rMS-RPBEl gives CrB-type ScSi in Cmcm a DOS near E$_F$ (about ±0.4 eV) of 0.494 states/eV per atom.

DFT (PBEsol) gives the (11$\bar{2}$0) surface plane of Ir$_3$Mn in P$\bar{6}$m2 (t$_{film}$ = 8.0 Å) (remark: doubtful) a surface energy γ of 3.38 J m⁻².

rev-vdW-DF2 gives ZrS2IBr in P-1 a lowest zone-center optical phonon frequency (negative if imaginary) of 53.98 cm^-1.

hybrid DFT (HSE06) gives the (010) surface of MgBe2S3 in Cc (5.5 Å film) an ionization potential of 6.54 eV.

MACE-MPA-0+D3(BJ) (machine-learned potential) gives SnGe2SiO8 in P2/m a V/N of 9.8 Å³ per atom.

MACE-MPA-0 (machine-learned potential) predicts that Tl$_6$AsPO$_8$ in P3 has a V/N of 23.4 Å³ per atom.

DFT (PBEsol) predicts that the (110) surface plane of CdSiN$_2$ in I$\bar{4}$2d (t$_{film}$ = 13.5 Å) has a surface energy γ of 1.95 J m⁻².

DFT (r2SCAN) gives a neutral interstitial H atom (H$_\text{i}$) in Ni$_7$Ir$_3$ in C2/m (30 atoms per supercell) a maximum host-atom displacement of 0.050 angstrom.

optPBE-vdW gives the (101) surface of Ni5CuAl4 in P4/mmm (11.3 Å film) a DOS near E$_F$ (about ±0.2 eV) of 0.522 states/eV per atom.

HSEsol predicts that the (010) surface plane of NiLa$_5$Te$_2$ in Pbam (t$_{film}$ = 12.5 Å) has a work function φ of 2.83 eV.

hybrid DFT (HSE06) gives a Sc-for-Cu substitution (ScCu) in 3R-CuYO$_2$ (1 out of 7) a substitution energy of -1.10 eV.

DFT (r2SCAN) predicts that Au$_3$V in P4/nmm has a V/N of 16.6 Å³ per atom.